Calculated properties

Q: What does PET-OMAD-S (machine-learned potential) give for Cs2 Li1 Na1 S2 (space group No. 12)?
A: The atomic volume is 32.3 Å³/atom.

Q: What does DFT (PBEsol) give for L12 TiPd<sub>3</sub> (ε<sub>biax</sub> = -0.75% in the (111) plane)?
A: The lowest zone-center optical phonon frequency (negative if imaginary) is 143.6 cm⁻¹.

Q: What does DFT (PBEsol) give for Ag2 Ga1 Ge1 Sr1 (space group No. 44)?
A: The room-temperature resistivity is 35.9 μΩ-cm.

Task: estimate the mTASK result for Hf1 O8 Si2 Sn1 (space group No. 35).
Answer: conduction-band effective mass 0.43 m_0